CuMg<sub>3</sub>SbF<sub>5</sub> in P4/nbm was studied in r²SCAN+rVV10, where its formation energy equals -2.72 eV/atom. Within r²SCAN+rVV10, MnCoAsF in P4/nmm is found to have a formation energy of -1.19 eV/atom. Within r²SCAN+rVV10, the yttrium bismuth oxide Y<sub>2</sub>BiO<sub>5</sub> in P2<sub>1</sub> is found to have a formation energy of -2.88 eV/atom. ordered Ba<sub>0.5</sub>Sr<sub>1.5</sub>Si in Pmn2<sub>1</sub> was studied in r²SCAN+rVV10, where its formation energy equals -0.48 eV/atom. Within r2SCAN meta-GGA, intermetallic HfVZn<sub>2</sub> in P-4m2 is found to have a formation energy of -0.17 eV/atom. Within r²SCAN+rVV10, CuNi4Se5 in Pnma is found to have a formation energy of -0.32 eV/atom. the gold germanide Au<sub>2</sub>Ge in Pmma (no spin) was studied in r2SCAN meta-GGA, where its formation energy equals 0.05 eV/atom. the magnesium silicide Mg<sub>4</sub>Si in P4/mmm was studied in r2SCAN meta-GGA, where its formation energy equals 0.01 eV/atom. SrRu3Sb3 in P63/m was studied in r2SCAN meta-GGA, where its formation energy equals -0.36 eV/atom. intermetallic Mg<sub>2</sub>Nb<sub>3</sub>W<sub>5</sub> in R-3m was studied in r2SCAN meta-GGA, where its formation energy equals 0.31 eV/atom. Within r²SCAN+rVV10, the magnesium zirconium tin oxide MgZr<sub>2</sub>SnO<sub>6</sub> in P-1 is found to have a formation energy of -3.11 eV/atom. Within r²SCAN+rVV10, In<sub>2</sub>SiTe<sub>5</sub> in C222<sub>1</sub> is found to have a formation energy of -0.28 eV/atom.